formula & case & functional & remark & result \\
\hline
HfO$_{2}$($\bar{1}$11) (monoclinic, fluorinated, F coverage 18.3 nm⁻²) & C atom (bonded to 3 H and C) of intact adsorbed acetic acid, coverage 0.76 per nm² & PBEsol ΔSCF on r2SCAN+rVV10 geometries & its lab check passed, but had no case like this; the surface is metastable, as it has a lower form; a bond of the surface opens & core-level C 1s binding energy (from the vacuum level of the adsorbate-free surface, calibrated to one measured line) 291.82 eV \\
amorphous oxide of Ga and Zn in the atomic ratio 1:1 & Zn atom (bonded to 4 O; 3.48 Å from the defect) at an O vacancy (charge 0; the missing O was bonded to 3 Ga; nearest metals Ga at 1.5 Å, Ga at 1.7 Å, Ga at 2.7 Å, Zn at 3.1 Å and Zn at 3.2 Å) & LAK on r2SCAN geometries & such values missed their lab check; a learned potential made the glass; the sign means little, as η is near 1 & quadrupole coupling C_Q of ⁶⁷Zn 14.4 MHz \\